1. Au3 Mg1 Pd3 (P6_3/m): r2SCAN meta-GGA heat of formation -0.33 eV per atom
2. Ba4SeTe3 (Cmmm): LAK heat of formation -2.07 eV per atom
3. Ca2 Ge1 O6 Ti1 (I4/m): MACE-MPA-0 (machine-learned potential) heat of formation -2.85 eV per atom
4. MgHfO3 (R-3): WC (remark: doubtful: it includes the strain energy of another functional's geometry) heat of formation -3.30 eV per atom